Computed values

Task: estimate the GFN1-xTB (tight binding) result for B6As5Sb (No. 6).
Answer: polycrystalline longitudinal elastic wave velocity vl 7.366 km/s, isotropic aggregate VS 4.568 km/s and θD^el 628.6 K

Q: What does SevenNet-l3i5 (machine-learned potential) give for LaB6 (No. 123) (fixed PuB6 cell)?
A: The polycrystalline longitudinal elastic wave velocity vl is 8.096 km/s, the isotropic aggregate VS is 4.302 km/s and the θD^el is 666.2 K.
Experimentally, unstrained LaB6 (Pm-3m) has a Debye temperature of 438 K (calorimetric).

Q: What does PET-MAD-S 1.6 (machine-learned potential) give for Ag3PSe4 (No. 215)?
A: The polycrystalline longitudinal elastic wave velocity vl is 3.453 km/s, the isotropic aggregate VS is 1.476 km/s and the θD^el is 169.1 K.

Task: estimate the BLYP result for SnIrMnHf (No. 216).
Answer: polycrystalline longitudinal elastic wave velocity vl 4.672 km/s, isotropic aggregate VS 2.490 km/s and θD^el 321.0 K

Task: estimate the r²SCAN result for Eu2Pd2Ag (C2/c).
Answer: polycrystalline longitudinal elastic wave velocity vl 3.216 km/s, isotropic aggregate VS 1.567 km/s and θD^el 184.5 K

Q: What does PET-OMat-S (machine-learned potential) give for TiFeNiAl (F-43m)?
A: The polycrystalline longitudinal elastic wave velocity vl is 6.249 km/s, the isotropic aggregate VS is 3.053 km/s and the θD^el is 439.7 K.

Q: What does GFN1-xTB (tight binding) give for Ga3BP4 (I-42m) (I-42m order)?
A: The polycrystalline longitudinal elastic wave velocity vl is 6.261 km/s, the isotropic aggregate VS is 3.561 km/s and the θD^el is 436.9 K.

Task: estimate the r²SCAN result for CrRuIr2 (P4/mmm) (on the lattice of NbRuIr2) (remark: doubtful).
Answer: polycrystalline longitudinal elastic wave velocity vl 5.054 km/s, isotropic aggregate VS 3.123 km/s and θD^el 418.2 K

Task: estimate the PET-OMAD-S (machine-learned potential) result for RhTiLiGe (No. 216).
Answer: polycrystalline longitudinal elastic wave velocity vl 5.669 km/s, isotropic aggregate VS 2.971 km/s and θD^el 416.2 K

Task: estimate the GGA-PBEsol result for Cd2Ni3Pt3 (No. 47).
Answer: polycrystalline longitudinal elastic wave velocity vl 4.419 km/s, isotropic aggregate VS 2.122 km/s and θD^el 293.4 K

Task: estimate the r²SCAN result for GaCo3C (No. 221).
Answer: polycrystalline longitudinal elastic wave velocity vl 6.861 km/s, isotropic aggregate VS 3.619 km/s and θD^el 557.4 K

Task: estimate the SevenNet-l3i5 (machine-learned potential) result for MnTi7Ta4Hf4 (No. 215).
Answer: polycrystalline longitudinal elastic wave velocity vl 3.774 km/s, isotropic aggregate VS 1.189 km/s and θD^el 152.9 K

Q: What does r²SCAN give for EuNi2In2 (C2/m)?
A: The polycrystalline longitudinal elastic wave velocity vl is 3.671 km/s, the isotropic aggregate VS is 1.880 km/s and the θD^el is 229.4 K.

Task: estimate the DFT-LDA result for Co2NiPd (P4/nmm).
Answer: polycrystalline longitudinal elastic wave velocity vl 6.143 km/s, isotropic aggregate VS 3.252 km/s and θD^el 484.0 K

Q: What does GGA-PBEsol give for Si4AsN3O2 (No. 9) (ordered, space group P1, 31% unlike pairs)?
A: The polycrystalline longitudinal elastic wave velocity vl is 8.014 km/s, the isotropic aggregate VS is 4.762 km/s and the θD^el is 662.5 K.

Q: What does r²SCAN give for FeV2 (No. 139) (fixed V2Ru cell) (remark: doubtful)?
A: The polycrystalline longitudinal elastic wave velocity vl is 6.237 km/s, the isotropic aggregate VS is 3.736 km/s and the θD^el is 520.7 K.

Q: What does GGA-PBEsol give for NiPdRu2SiGe3 (No. 1) (ordered, space group P1, 50% unlike pairs)?
A: The polycrystalline longitudinal elastic wave velocity vl is 5.579 km/s, the isotropic aggregate VS is 2.904 km/s and the θD^el is 399.8 K.

Task: estimate the SevenNet-l3i5 (machine-learned potential) result for LiNi4Hf (No. 216).
Answer: polycrystalline longitudinal elastic wave velocity vl 5.215 km/s, isotropic aggregate VS 2.441 km/s and θD^el 350.2 K

Task: estimate the r²SCAN result for ordered W0.5Mo0.5N (No. 187) (fixed NbMoN2 cell).
Answer: polycrystalline longitudinal elastic wave velocity vl 6.546 km/s, isotropic aggregate VS 3.447 km/s and θD^el 524.6 K

Task: estimate the SevenNet-0 (machine-learned potential) result for AlFe2Cr (No. 216).
Answer: polycrystalline longitudinal elastic wave velocity vl 5.015 km/s, isotropic aggregate VS 1.931 km/s and θD^el 282.2 K

Q: What does SevenNet-0 (machine-learned potential) give for Pt7Co (No. 225)?
A: The polycrystalline longitudinal elastic wave velocity vl is 3.945 km/s, the isotropic aggregate VS is 1.596 km/s and the θD^el is 216.8 K.

Task: estimate the PET-MAD-S 1.6 (machine-learned potential) result for PbAlNb6 (No. 200).
Answer: polycrystalline longitudinal elastic wave velocity vl 4.944 km/s, isotropic aggregate VS 2.633 km/s and θD^el 331.5 K

Task: estimate the SevenNet-l3i5 (machine-learned potential) result for CoCuV6 (No. 200).
Answer: polycrystalline longitudinal elastic wave velocity vl 6.228 km/s, isotropic aggregate VS 2.889 km/s and θD^el 415.0 K

Q: What does r²SCAN give for In5P2As2Sb (No. 5)?
A: The polycrystalline longitudinal elastic wave velocity vl is 4.300 km/s, the isotropic aggregate VS is 2.367 km/s and the θD^el is 257.0 K.